Computed values

At the the Bethe-Salpeter equation for an X-ray absorption spectrum (on r²SCAN's bands) level, TaOCl3 (P63/m) shows a Bethe–Salpeter O 1s photoabsorption cross section at the lowest-energy peak of 3.75 Mb.
According to the Bethe-Salpeter equation for an X-ray absorption spectrum (on r²SCAN's bands), monoclinic Sr2Hf2(O2)F10 (No. 12) has a Bethe–Salpeter O 1s photoabsorption cross section at the lowest-energy peak of 5.76 Mb.
At the the Bethe-Salpeter equation for an X-ray absorption spectrum (on r²SCAN's bands) level, triclinic (OF2)(PF5) (No. 1) shows a Bethe–Salpeter O 1s photoabsorption cross section at the lowest-energy peak of 10.06 Mb.
According to the Bethe-Salpeter equation for an X-ray absorption spectrum (on r²SCAN's bands), K3(O2)Br (P4/mmm) has a Bethe–Salpeter O 1s photoabsorption cross section at the lowest-energy peak of 5.49 Mb.
At the the Bethe-Salpeter equation for an X-ray absorption spectrum (on r²SCAN's bands) level, monoclinic Cs2AlOHF5 (No. 12) (element: O) shows a Bethe–Salpeter O 1s photoabsorption cross section at the lowest-energy peak of 5.93 Mb.
At the the Bethe-Salpeter equation for an X-ray absorption spectrum (on r²SCAN's bands) level, AlVO4 (P-1) (remark: at one of O's 12 sites) shows a Bethe–Salpeter O 1s photoabsorption cross section at the lowest-energy peak of 2.23 Mb.
According to the Bethe-Salpeter equation for an X-ray absorption spectrum (on r²SCAN's bands), 2H-CuAlO2 (P63/mmc) has a Bethe–Salpeter O 1s photoabsorption cross section at the lowest-energy peak of 1.05 Mb.
According to the Bethe-Salpeter equation for an X-ray absorption spectrum (on r²SCAN's bands), Ga2OSe2 (Cmc21) has a Bethe–Salpeter O 1s photoabsorption cross section at the lowest-energy peak of 2.10 Mb.
According to the Bethe-Salpeter equation for an X-ray absorption spectrum (on r²SCAN's bands), orthorhombic (NO2)NbF6 (No. 65) has a Bethe–Salpeter O 1s photoabsorption cross section at the lowest-energy peak of 7.66 Mb.
At the the Bethe-Salpeter equation for an X-ray absorption spectrum (on r²SCAN's bands) level, RuO4 (C2/c) (remark: at one of O's 2 sites) shows a Bethe–Salpeter O 1s photoabsorption cross section at the lowest-energy peak of 3.96 Mb.
At the the Bethe-Salpeter equation for an X-ray absorption spectrum (on r²SCAN's bands) level, monoclinic Ca2(O2)Cl2 (No. 12) shows a Bethe–Salpeter O 1s photoabsorption cross section at the lowest-energy peak of 5.49 Mb.
At the the Bethe-Salpeter equation for an X-ray absorption spectrum (on r²SCAN's bands) level, triclinic Ag3NOF10 (No. 1) shows a Bethe–Salpeter O 1s photoabsorption cross section at the lowest-energy peak of 8.33 Mb.